formula & case & method & remark & harmonic wavenumber (intensity-weighted mean) [cm-1] & harmonic wavenumber with D in place of H [cm-1] \\
\hline
α-quartz SiO2(0001) slab with geminal silanols at 9.7 per nm² & band of the O-H stretch of hydrogen-bonded OH bonded to Si (the lower in wavenumber of 2 such; 4 modes per cell) at the reacting site before the step O-H* + HfCl4 → O-HfCl3* + HCl, 1.4 nm² supercell & r²SCAN+rVV10 & such values missed their lab check in r2SCAN+rVV10 & 3419 & 2496 \\